Computed values

Task: estimate the DFT-r2SCAN result for Ba5SrZn4 (P4/mmm).
Answer: reflectance (450 nm) 63 %, reflectance (550 nm) 58 %, reflectance (633 nm) 59 % and reflectance (650 nm) 59 %

Task: estimate the DFT-r2SCAN result for Ir1 Mn3 (P4/mmm).
Answer: reflectance (450 nm) 60 %, reflectance (550 nm) 61 %, reflectance (633 nm) 59 % and reflectance (650 nm) 60 %

Q: What does DFT-r2SCAN give for Ba2 Ga2 Mg1 (C2/m)?
A: The reflectance (450 nm) is 51 %, the reflectance (550 nm) is 51 %, the reflectance (633 nm) is 47 % and the reflectance (650 nm) is 47 %.

Q: What does DFT-r2SCAN give for Bi2 Ru1 Zr6 (P$\bar{6}$2m)?
A: The reflectance (450 nm) is 47 %, the reflectance (550 nm) is 51 %, the reflectance (633 nm) is 54 % and the reflectance (650 nm) is 54 %.

Q: What does DFT-r2SCAN give for VNiPt (Pmmm)?
A: The reflectance (450 nm) is 67 %, the reflectance (550 nm) is 65 %, the reflectance (633 nm) is 64 % and the reflectance (650 nm) is 63 %.

Q: What does DFT-r2SCAN give for Au2 Cr1 Pd5 (I4/mmm)?
A: The reflectance (450 nm) is 53 %, the reflectance (550 nm) is 58 %, the reflectance (633 nm) is 64 % and the reflectance (650 nm) is 65 %.

Task: estimate the DFT-r2SCAN result for Zr2Ir2Al (Immm).
Answer: reflectance (450 nm) 42 %, reflectance (550 nm) 40 %, reflectance (633 nm) 47 % and reflectance (650 nm) 50 %

Task: estimate the DFT-r2SCAN result for TiMo$_2$AlC$_2$ MAX phase.
Answer: reflectance (450 nm) 47 %, reflectance (550 nm) 44 %, reflectance (633 nm) 48 % and reflectance (650 nm) 48 %

Task: estimate the DFT-r2SCAN result for Al1 Sc1 Zr2 (I4/mmm).
Answer: reflectance (450 nm) 58 %, reflectance (550 nm) 58 %, reflectance (633 nm) 61 % and reflectance (650 nm) 60 %

Q: What does DFT-r2SCAN give for Al1 B1 Ba2 Pd6 (R$\bar{3}$m)?
A: The reflectance (450 nm) is 49 %, the reflectance (550 nm) is 49 %, the reflectance (633 nm) is 51 % and the reflectance (650 nm) is 49 %.

Task: estimate the DFT-r2SCAN result for Ca1 In2 Mg6 (P4/mmm).
Answer: reflectance (450 nm) 78 %, reflectance (550 nm) 76 %, reflectance (633 nm) 79 % and reflectance (650 nm) 78 %

Task: estimate the DFT-r2SCAN result for La3 Pd2 Sn4 (C2/m).
Answer: reflectance (450 nm) 46 %, reflectance (550 nm) 48 %, reflectance (633 nm) 48 % and reflectance (650 nm) 48 %

Task: estimate the r2SCAN+rVV10 result for Ag5 Au1 Te4 (C2/m).
Answer: reflectance (450 nm) 41 %, reflectance (550 nm) 39 %, reflectance (633 nm) 39 % and reflectance (650 nm) 39 %

Task: estimate the r2SCAN+rVV10 result for Ge1 La6 Se5 (C2/m).
Answer: reflectance (450 nm) 19 %, reflectance (550 nm) 24 %, reflectance (633 nm) 26 % and reflectance (650 nm) 26 %

Task: estimate the DFT-r2SCAN result for Ca1 Co1 Ga2 Zn1 (P4/mmm).
Answer: reflectance (450 nm) 52 %, reflectance (550 nm) 48 %, reflectance (633 nm) 47 % and reflectance (650 nm) 47 %

Task: estimate the DFT-r2SCAN result for Co1 La8 Ru2 (C2/m).
Answer: reflectance (450 nm) 54 %, reflectance (550 nm) 56 %, reflectance (633 nm) 60 % and reflectance (650 nm) 60 %